{"formula": "ZrHfO4", "sg": "#7", "case": "titanium–lanthanum complex (Ti_Hf–La_Hf), polar orthorhombic phase, Hf and Zr in alternate (001) planes, charge 0, spin 1/2, about C1 symmetry, nucleus: Zr with 7 O at 2.03 to 2.24 Å, 3.21 Å from the atom with the most spin", "xc": "r2SCAN on HSE06 geometries", "remark": "a lower, rearranged state exists", "net spin on the atom (in its Voronoi cell) [electrons]": -0.004}